Calculated properties

According to CCSD(T)//ωB97X-D3(BJ), the gas-phase dissociative ionization e⁻ + PGMEA → CH3OCH2C(CH3)OC(O)CH3 + H⁺ + 2 e⁻ (parent molecule: 1-methoxy-2-propyl acetate) has a thermodynamic threshold (T = 0 K) of 17.83 eV.
At the PBE0-D3(BJ)//ωB97X-D3(BJ) level, the gas-phase dissociative ionization e⁻ + B(NMe2) → B + NMe2⁺ (rearranged) + 2 e⁻ (remark: not checked against measurements) shows a thermodynamic threshold (T = 0 K) of 10.99 eV.
At the CCSD(T)//ωB97X-D3(BJ) level, the gas-phase dissociative ionization e⁻ + BCl(NMe2)2 → B(NMe2)2 + Cl⁺ + 2 e⁻ (remark: not checked against measurements) shows a thermodynamic threshold (T = 0 K) of 18.11 eV.
According to r2SCAN-D4//ωB97X-D3(BJ), the gas-phase dissociative ionization e⁻ + BMe2(Me-amd) → BMe2⁺ + Me-amd + 2 e⁻ (Me-amd: N,N'-dimethylacetamidinato) (remark: not checked against measurements) has a thermodynamic threshold (T = 0 K) of 10.87 eV.
At the r2SCAN-D4//ωB97X-D3(BJ) level, the gas-phase dissociative ionization e⁻ + SiF3(hmds) → SiF2(hmds) + F⁺ + 2 e⁻ (hmds: bis(trimethylsilyl)amido) (remark: not checked against measurements) shows a thermodynamic threshold (T = 0 K) of 24.39 eV.
According to r2SCAN-D4//ωB97X-D3(BJ), the gas-phase dissociative ionization e⁻ + S(NHMe)(NEtMe) → S(NHMe)⁺ + NEtMe + 2 e⁻ (remark: not checked against measurements) has a thermodynamic threshold (T = 0 K) of 10.09 eV.
At the B2GP-PLYP-D3(BJ)//ωB97X-D3(BJ) level, the gas-phase dissociative electron attachment e⁻ + Fe(dmbd)(CO)3 → Fe(dmbd)(CO)2⁻ + CO (dmbd: 2,3-dimethylbutadiene) (remark: not checked against measurements; the double hybrid and the other functionals disagree; spin-contaminated) shows a thermodynamic threshold (T = 0 K) of 1.64 eV.
At the PBE0-D3(BJ)//ωB97X-D3(BJ) level, e⁻ + TiCl4(py) → TiCl3(py)⁻ + Cl (gas-phase DEA) (py: pyridine) (remark: not checked against measurements) shows a thermodynamic threshold (T = 0 K) of 1.39 eV.
At the CCSD(T)//ωB97X-D3(BJ) level, the dissociative attachment process e + ZrF4(OH2) → F⁻ + ZrF3(OH2) in the gas phase (remark: not checked against measurements) shows a thermodynamic threshold (T = 0 K) of 3.44 eV.
According to B2GP-PLYP-D3(BJ)//ωB97X-D3(BJ), the gas-phase reaction e + WCl5(NiPr2) → WCl4(NiPr2) + Cl⁺ + 2e (remark: not checked against measurements) has a thermodynamic threshold (T = 0 K) of 15.01 eV.
At the ωB97M-V//ωB97X-D3(BJ) level, the gas-phase dissociative electron attachment e⁻ + Ge(hmds)(OH) → Ge(OH) + hmds⁻ (hmds: bis(trimethylsilyl)amido) (remark: not checked against measurements) shows a thermodynamic threshold (T = 0 K) of 1.30 eV.
According to CCSD(T)//ωB97X-D3(BJ), the gas-phase ion-pair formation e⁻ + GeMe3(SMe) → GeMe2(SMe)⁺ + CH3⁻ + e⁻ (remark: not checked against measurements) has a thermodynamic threshold (T = 0 K) of 9.50 eV.